a-InGaZnO$_{4}$ slab with 6.9 surface OH per nm², reaction O-H* + MoF6 → O-MoF5* + HF (with that O pulled off the surface in the product's settled form), 1.16 nm² cell by optB88-vdW//r²SCAN+rVV10 (remark: not checked against measurements; one patch of a glass that a learned potential made; other bonds change too; the slab has a lower form) => reaction energy (from the separated reactants to the adsorbed products) -1.53 eV, reaction energy (from the separated reactants to the separated products) -0.59 eV, desorption energy of the gaseous product 0.93 eV
bare CoSi2(111), ending in a Si-Co-Si trilayer, tetrakis(dimethylamido)hafnium adsorbed on a full inhibitor layer of aniline (bound by aniline → C6H6N* + H*; 3.6 per nm²), less one molecule per cell,, 1.10 nm² cell by transition-state theory on r²SCAN+rVV10 (remark: not checked against measurements; with estimated vibrations) => Arrhenius activation energy of molecular desorption (250 °C) 0.85 eV, log10 of the prefactor of molecular desorption in s⁻¹ (250 °C) 19.1, log10 of the rate constant of molecular desorption in s⁻¹ (150 °C) 9.0, log10 of the rate constant of molecular desorption in s⁻¹ (250 °C) 10.9, log10 of the rate constant of molecular desorption in s⁻¹ (350 °C) 12.2
bare Mo(110) versus aminated monoclinic HfO2(001), with 3.8 bridging NH2 and 3.8 bridging OH per nm², initial uptake of MoO2Cl2 with no inhibitor, precursor at 10 Pa by transition-state theory on r²SCAN+rVV10 (no better than guessing on published processes) (remark: this method missed its lab check on sticking probabilities; first steps on ideal surfaces, not a film's selectivity; the slab has a lower form; this approach missed its lab check on selectivity; uptake on Mo(110) may be too high; uptake on nitrided HfO2 may be too high) => log10 of the uptake rate on Mo(110) over that on nitrided HfO2 (250 °C) 0.0, log10 of the uptake rate on Mo(110) over that on nitrided HfO2 (400 °C) 0.0, log10 of the uptake rate on Mo(110) over that on nitrided HfO2 (550 °C) 0.3
amorphous HfO2 with 6.7 OH per nm², reaction SiMe3(NHSiMe3) → SiMe3* + NHSiMe3* (with one of the surface's OH pulled off it and onto the Si, so that the unit has no bond to the surface; SiMe3(NHSiMe3) = hexamethyldisilazane), 1.19 nm² cell by HSE06-D3(BJ)//r²SCAN+rVV10 (remark: not checked against measurements; a product has no bond to the surface, and might desorb; one patch of a glass that a learned potential made) => reaction energy (from the separated reactants to the adsorbed products) -1.15 eV
Ru(0001) with a (2×2) overlayer of 0.25 ML O in hcp hollow sites, reaction Hf(MeCp)2Me(OMe) → Hf(MeCp)2Me* + OMe* (Hf(MeCp)2Me(OMe) = methoxo(methyl)bis(methylcyclopentadienyl)hafnium), 1.01 nm² cell by r²SCAN+rVV10 (remark: this method missed its lab check on barriers; a lower path may exist; crowded by its periodic images) => activation barrier (from the adsorbed state) 0.63 eV, transition-state energy (relative to the separated reactants) -1.29 eV
Si-OH/Ge-H-terminated Si$_{0.5}$Ge$_{0.5}$(100), every dimer having OH on its Si and H on its Ge, on alternate sides of the row, reaction O-H* + MoF6 → O-MoF5* + HF, 1.22 nm² cell, gas at 10 Pa by transition-state theory on optB88-vdW//r²SCAN+rVV10 (remark: not checked against measurements; one random arrangement of the alloy) => Arrhenius activation energy of desorption of the gaseous product (250 °C) 0.31 eV, log10 of the rate constant of desorption of the gaseous product in s⁻¹ (250 °C) 12.4
bare Cu(111), tris(dimethylamino)silane adsorbed on a full inhibitor layer of aniline (bound by aniline → C6H6N* + ½ H2; 5.4 per nm²), 1.48 nm² cell by transition-state theory on optB88-vdW//r²SCAN+rVV10 (remark: not checked against measurements; with estimated vibrations) => log10 of the rate constant of molecular desorption in s⁻¹ (150 °C) 12.3
hydroxylated hexagonal La$_{2}$O$_{3}$(0001) (10.0 OH/nm²), tetrakis(dimethylamido)hafnium adsorbed on a full inhibitor layer of aniline (bound by aniline + OH* → C6H6N* + H2O; 3.3 per nm²), 1.20 nm² cell by HSE06-D3(BJ)//r²SCAN+rVV10 (remark: not checked against measurements; the slab has a lower form; the surface has many forms, and lower ones may exist) => molecular adsorption energy (negative if bound) -0.85 eV
bare cubic TaN(100), distorted, tetrakis(ethylmethylamido)hafnium adsorbed, 1.54 nm² cell by RPBE//r²SCAN+rVV10 (remark: not checked against measurements; a structure isn't fully relaxed; its electronic state is in doubt; the ideal slab's distortion is peculiar to this cell) => molecular adsorption energy (negative if bound) 0.42 eV
TiN(100) (clean surface), reaction [C6H6N]* + WCl5 → Cl* + [C6H6N]WCl4 at a full inhibitor layer of aniline (bound by aniline → C6H6N* + ½ H2; 4.5 per nm²), 1.78 nm² cell by optB88-vdW//r²SCAN+rVV10 (remark: not checked against measurements; from a constrained structure, not a true saddle; the top may be a constrained point on the way into the layer) => transition-state energy (relative to the separated reactants) 1.10 eV
amorphous MoO$_{3}$ with an OH density of 4.1 nm⁻², as a model of native Mo oxide, bis(ethylcyclopentadienyl)ruthenium adsorbed on a full inhibitor layer of 3-hexyne (bound by hexyne + H* → C6H11*; 2.7 per nm²), less one molecule per cell,, 1.46 nm² cell by transition-state theory on rev-vdW-DF2//r²SCAN+rVV10 (remark: not checked against measurements; one patch of a glass that a learned potential made; with estimated vibrations) => Arrhenius activation energy of molecular desorption (250 °C) 0.62 eV, log10 of the rate constant of molecular desorption in s⁻¹ (150 °C) 10.9, log10 of the rate constant of molecular desorption in s⁻¹ (250 °C) 12.3
a-Al$_{2}$O$_{3}$ slab with 7.2 surface OH per nm², reaction O-H* + Mo(NtBu)2(NMe2)2 → O-Mo(NtBu)2(NMe2)* + HNMe2 (Mo(NtBu)2(NMe2)2 = bis(tert-butylimido)bis(dimethylamido)molybdenum) at a full inhibitor layer of ethanol (bound by EtOH + OH* → C2H5O* + H2O; 5.4 per nm²), less one molecule per cell,, 1.11 nm² cell, gas at 10 Pa by transition-state theory on optB88-vdW//r²SCAN+rVV10 (remark: not checked against measurements; crowded by its periodic images; from a constrained structure, not a true saddle; one patch of a glass that a learned potential made; the slab has a lower form; the top may be a constrained point on the way into the layer; with estimated vibrations) => log10 of the rate constant of the reaction from the adsorbed state in s⁻¹ (250 °C) -11.1
Mo(110) + (2×1)-O(3-fold hollow) at θ = 1/2, reaction C4H9S* → C4H9* + S* at a full inhibitor layer of butanethiol (bound by BuSH → C4H9S* + ½ H2; 5.0 per nm²), 1.82 nm² cell by rev-vdW-DF2//r²SCAN+rVV10 (remark: r2SCAN+rVV10 missed its lab check on layers' densities and losses; the products may lie far above their lowest places) => reaction energy (to the adsorbed products) 0.38 eV
clean (110) surface of tungsten, reaction [C2H6N]* + Hf(MeCp)2Me2 → Me* + [C2H6N]Hf(MeCp)2Me (Hf(MeCp)2Me2 = dimethylbis(methylcyclopentadienyl)hafnium) at a full inhibitor layer of bis(dimethylamino)dimethylsilane (bound by SiMe2(NMe2)2 → SiC4H12N* + C2H6N*; 1.3 per nm²), 1.48 nm² cell by rev-vdW-DF2//r²SCAN+rVV10 (remark: not checked against measurements; from a constrained structure, not a true saddle) => transition-state energy (relative to the separated reactants) 2.40 eV, activation barrier (from the adsorbed state) 2.98 eV
clean (0001) surface of cobalt, reaction CoCp(CO)2 → Co(C5H5)(CO)* + CO* (CoCp(CO)2 = dicarbonyl(cyclopentadienyl)cobalt) at a full inhibitor layer of acetylacetone (enol) (bound by Hacac → C5H7O2* + ½ H2; 2.7 per nm²), less one molecule per cell,, 1.47 nm² cell by r²SCAN+rVV10 (remark: not checked against measurements; a structure isn't fully relaxed) => reaction energy (from the separated reactants to the adsorbed products) -2.15 eV
wurtzite-structure (B4) CoO(0001) with 5.7 bridging OH per nm², standing in for the native oxide of cobalt, reaction O-[C4H12NSi]* + Hf(NMe2)4 → O-Hf(NMe2)3* + [C4H12NSi]NMe2 (Hf(NMe2)4 = tetrakis(dimethylamido)hafnium) at a full inhibitor layer of bis(dimethylamino)dimethylsilane (bound by SiMe2(NMe2)2 + H* → SiC4H12N* + C2H7N; 2.8 per nm²), less one molecule per cell,, 1.40 nm² cell by r²SCAN+rVV10 (remark: not checked against measurements) => reaction energy (from the separated reactants to the separated products) -0.27 eV
clean (111) surface of platinum, H2O adsorbed on a full inhibitor layer of bis(dimethylamino)dimethylsilane (bound by SiMe2(NMe2)2 → SiC6H17N2* + ½ H2; 1.2 per nm²), 1.67 nm² cell by transition-state theory on r²SCAN+rVV10 (remark: this method missed its lab check on layers' densities and losses) => Arrhenius activation energy of molecular desorption (250 °C) 0.46 eV, log10 of the prefactor of molecular desorption in s⁻¹ (250 °C) 14.1, log10 of the rate constant of molecular desorption in s⁻¹ (150 °C) 8.6, log10 of the rate constant of molecular desorption in s⁻¹ (250 °C) 9.7, log10 of the rate constant of molecular desorption in s⁻¹ (350 °C) 10.4, log10 of the rate constant of molecular desorption in s⁻¹ (450 °C) 10.8
β-Si3N4(0001) with 6.0 Si-H and 6.0 NH per nm², reaction Si-H* + HfCp(NMe2)3 → Si-Hf(C5H5)(NMe2)2* + HNMe2 (HfCp(NMe2)3 = (cyclopentadienyl)tris(dimethylamido)hafnium), 1.50 nm² cell, gas at 10 Pa by transition-state theory on r²SCAN+rVV10 (remark: this method missed its lab check on sticking probabilities; a lower path may exist; with estimated vibrations) => log10 of the prefactor of the reaction from the adsorbed state in s⁻¹ (250 °C) 9.3, log10 of the rate constant of the reaction from the adsorbed state in s⁻¹ (250 °C) -10.7
a-SiO$_{2}$ slab with 4.1 surface OH per nm², reaction O-H* + Cu(hfac)2 → O-Cu(hfac)* + Hhfac (Cu(hfac)2 = bis(hexafluoroacetylacetonato)copper) at a full inhibitor layer of (dimethylamino)trimethylsilane (bound by SiMe3(NMe2) + H* → SiC3H9* + C2H7N; 2.8 per nm²), less one molecule per cell,, 1.45 nm² cell, gas at 10 Pa by transition-state theory on HSE06-D3(BJ)//r²SCAN+rVV10 (remark: not checked against measurements; an unconfirmed saddle; one patch of a glass that a learned potential made; the slab has a lower form; with estimated vibrations) => Arrhenius activation energy of the reaction from the adsorbed state (250 °C) 1.29 eV, log10 of the rate constant of the reaction from the adsorbed state in s⁻¹ (250 °C) -0.2, log10 of the reverse rate constant in s⁻¹ (250 °C) 11.3, log10 of the reaction probability per collision (250 °C) -11.2
native molybdenum oxide, modeled as amorphous MoO$_{3}$ with 4.1 OH groups per nm², compared with amorphous SiO$_{2}$ with 4.1 OH groups per nm², initial uptake of bis(cyclopentadienyl)ruthenium with no inhibitor, precursor at 10 Pa by transition-state theory on r²SCAN+rVV10 (no better than guessing on published processes) (remark: this method missed its lab check on sticking probabilities; first steps on ideal surfaces, not a film's selectivity; one patch of a glass that a learned potential made; the slab has a lower form; this approach missed its lab check on selectivity; uptake on oxidised Mo is rough) => log10 of the uptake rate on oxidised Mo over that on SiO2 (250 °C) 6.1, log10 of the uptake rate on oxidised Mo over that on SiO2 (350 °C) 4.5
Si(100)-(2×1), with one H on each dimer atom, carrying the product of Si-H* + MoO2Cl2 → Si-MoO2Cl* + HCl (with one of its O inserted into a bond of the surface), reaction MoOCl(μ-O)* + H2 → MoHO(μ-O)* + HCl, 1.18 nm² cell, gas at 10 Pa by transition-state theory on HSE06-D3(BJ)//r²SCAN+rVV10 (remark: not checked against measurements; the precursor's own reaction is doubtful) => Arrhenius activation energy of desorption of the gaseous product (250 °C) 0.46 eV, log10 of the rate constant of desorption of the gaseous product in s⁻¹ (250 °C) 11.8
TiC(100) (clean surface), bis(ethylcyclopentadienyl)ruthenium adsorbed on a full inhibitor layer of butanethiol (bound by BuSH → C4H9S* + H*; 2.5 per nm²), less one molecule per cell,, 1.21 nm² cell by transition-state theory on optB88-vdW//r²SCAN+rVV10 (remark: not checked against measurements; with estimated vibrations) => Arrhenius activation energy of molecular desorption (250 °C) 1.29 eV, log10 of the rate constant of molecular desorption in s⁻¹ (150 °C) 2.9, log10 of the rate constant of molecular desorption in s⁻¹ (250 °C) 5.8, log10 of the rate constant of molecular desorption in s⁻¹ (350 °C) 7.8
clean (111) surface of rhodium, reaction MoO2Cl2 → MoO2Cl* + Cl* at a full inhibitor layer of aniline (bound by aniline → C6H6N* + ½ H2; 3.0 per nm²), 0.99 nm² cell, gas at 10 Pa by transition-state theory on r²SCAN+rVV10 (remark: not checked against measurements; r2SCAN+rVV10's magnetism here may be an artefact; the product can fall back, so it assumes a further step that takes 1 s; with estimated vibrations) => log10 of the net rate per site in s⁻¹, ignoring competing reactions (250 °C) -4.1, log10 of the net rate per site in s⁻¹, ignoring competing reactions (400 °C) -6.1, log10 of the net rate per site in s⁻¹, ignoring competing reactions (550 °C) -7.4
bare C54-TiSi2(001) versus amorphous Si3N4 with 4.3 NH2 and 4.3 NH per nm², initial uptake of tris(acetylacetonato)ruthenium with no inhibitor, precursor at 10 Pa by transition-state theory on optB88-vdW//r²SCAN+rVV10 (no better than guessing on published processes) (remark: r2SCAN+rVV10 missed its lab check on sticking probabilities; first steps on ideal surfaces, not a film's selectivity; one patch of a glass that a learned potential made; the slab has a lower form; this approach missed its lab check on selectivity; uptake on TiSi2(001) may be too high) => log10 of the uptake rate on TiSi2(001) over that on Si3N4 (150 °C) 10.5, log10 of the uptake rate on TiSi2(001) over that on Si3N4 (250 °C) 10, log10 of the uptake rate on TiSi2(001) over that on Si3N4 (350 °C) 9.6